crystal & functional & remark & result \\
\hline
cubic Li2O(111)/monoclinic NiPS3(001) heterointerface & r2SCAN+rVV10 with HSE06 band edges & - & valence band lineup (Li2O measured from NiPS3) 1.00 eV; conduction band lineup (Li2O measured from NiPS3) 4.67 eV \\
orthorhombic MgB7(011)/cubic CdSe(110) heterointerface & r2SCAN+rVV10 with HSE06 band edges & - & valence band lineup (MgB7 measured from CdSe) 1.08 eV; conduction band lineup (MgB7 measured from CdSe) 1.85 eV \\
F-43m AlSb(111)B on R-3 ZnGeO3(0001) & r2SCAN+rVV10 with HSE06 band edges & - & valence band lineup (AlSb measured from ZnGeO3) 3.74 eV; conduction band lineup (AlSb measured from ZnGeO3) 0.829 eV \\
rhombohedral NaErS2(0001)/rhombohedral TlErS2(0001) heterointerface & r2SCAN+rVV10 with HSE06 band edges & 4f levels left out & valence band lineup (NaErS2 measured from TlErS2) -1.17 eV; conduction band lineup (NaErS2 measured from TlErS2) 0.156 eV \\
cubic CsH(100)/cubic Sc2O3(100) heterointerface & r2SCAN+rVV10 with HSE06 band edges & - & valence band lineup (CsH measured from Sc2O3) 1.24 eV; conduction band lineup (CsH measured from Sc2O3) -1.23 eV \\
P-3m1 MgI2(0001) on P63/mmc WS2(0001), fit 2 & r2SCAN+rVV10 with HSE06 band edges & - & valence band lineup (MgI2 measured from WS2) -1.28 eV; conduction band lineup (MgI2 measured from WS2) 1.35 eV \\
cubic KZnF3(100)/cubic Ge(100) heterointerface & r2SCAN+rVV10 with HSE06 band edges & - & valence band lineup (KZnF3 measured from Ge) -4.12 eV; conduction band lineup (KZnF3 measured from Ge) 1.59 eV \\
orthorhombic SrSi6N8(100)/rhombohedral Ga2O3(10-11) heterointerface & r2SCAN+rVV10 with HSE06 band edges & - & valence band lineup (SrSi6N8 measured from Ga2O3) 2.29 eV; conduction band lineup (SrSi6N8 measured from Ga2O3) 2.10 eV \\
cubic LaAlO3(110)/trigonal Ag2BaS2(0001) heterointerface & r2SCAN+rVV10 with HSE06 band edges & - & valence band lineup (LaAlO3 measured from Ag2BaS2) -1.85 eV; conduction band lineup (LaAlO3 measured from Ag2BaS2) 1.03 eV \\
orthorhombic BaCl2(100)/cubic PbSe(100) heterointerface & r2SCAN+rVV10 with HSE06 band edges & - & valence band lineup (BaCl2 measured from PbSe) -3.46 eV; conduction band lineup (BaCl2 measured from PbSe) 2.48 eV \\
cubic Li2O(111)/cubic ZrO2(111) heterointerface & r2SCAN+rVV10 with HSE06 band edges & - & valence band lineup (Li2O measured from ZrO2) 2.79 eV; conduction band lineup (Li2O measured from ZrO2) 4.46 eV \\
orthorhombic K2PtS2(011)/orthorhombic Nd2S3(100) heterointerface & r2SCAN+rVV10 with HSE06 band edges & 4f levels left out & valence band lineup (K2PtS2 measured from Nd2S3) 1.08 eV; conduction band lineup (K2PtS2 measured from Nd2S3) 2.05 eV \\